First-principles data

Calculations on BaFeB (P4/nmm, tetragonal) with r²SCAN+rVV10 yield a Ba 5d PDOS at E_F (states/eV/Ba atom) of 0.70, a Fe 3d PDOS at E_F (states/eV/Fe atom) of 0.87 and a B 2p PDOS at E_F (states/eV/B atom) of 0.12.
Calculations on Ba₈RhAu₂ (C2/m, monoclinic) with r²SCAN+rVV10 yield a Ba 5d PDOS at E_F (states/eV/Ba atom) of 0.76, a Rh 4d PDOS at E_F (states/eV/Rh atom) of 0.12 and an Au 5d PDOS at E_F (states/eV/Au atom) of 0.033.
With r²SCAN, we obtain for CrMnRuSi (I-4m2, tetragonal) a Cr 3d PDOS at E_F (states/eV/Cr atom) of 0.60, a Mn 3d PDOS at E_F (states/eV/Mn atom) of 0.31, a Ru 4d PDOS at E_F (states/eV/Ru atom) of 0.49 and a Si 3p PDOS at E_F (states/eV/Si atom) of 0.17.
With r²SCAN, we obtain for VCrFeGa (F-43m, cubic) a V 3d PDOS at E_F (states/eV/V atom) of 0.62, a Cr 3d PDOS at E_F (states/eV/Cr atom) of 0.62, a Fe 3d PDOS at E_F (states/eV/Fe atom) of 0.95, a Ga 4s PDOS at E_F (states/eV/Ga atom) of 0.040 and a Ga 4p PDOS at E_F (states/eV/Ga atom) of 0.28.
With r²SCAN, we obtain for LaFe2Al3 (P6/mmm) a La 5d PDOS at E_F (states/eV/La atom) of 0.62, a La 4f PDOS at E_F (states/eV/La atom) of 0.056, a Fe 3d PDOS at E_F (states/eV/Fe atom) of 0.98 and an Al 3p PDOS at E_F (states/eV/Al atom) of 0.21.
Calculations on Y₂ScAl (P4mm, tetragonal) with r²SCAN yield an Y 4d PDOS at E_F (states/eV/Y atom) of 0.80, a Sc 3d PDOS at E_F (states/eV/Sc atom) of 0.66 and an Al 3p PDOS at E_F (states/eV/Al atom) of 0.28.
With r²SCAN, we obtain for Sr₃Au (P4/mmm, tetragonal) a Sr 4d PDOS at E_F (states/eV/Sr atom) of 0.50 and an Au 5d PDOS at E_F (states/eV/Au atom) of 0.036.
Calculations on InW2O2F6 (Cm) with r²SCAN+U yield an In 5s PDOS at E_F (states/eV/In atom) of 0.001, an In 5p PDOS at E_F (states/eV/In atom) of 0.005, a W 5d PDOS at E_F (states/eV/W atom) of 0.25, an O 2p PDOS at E_F (states/eV/O atom) of 0.062 and a F 2p PDOS at E_F (states/eV/F atom) of 0.011.
Calculations on FeAl₂Si₂ (C2/m, monoclinic) with r²SCAN yield a Fe 3d PDOS at E_F (states/eV/Fe atom) of 0.57, an Al 3p PDOS at E_F (states/eV/Al atom) of 0.11 and a Si 3p PDOS at E_F (states/eV/Si atom) of 0.16.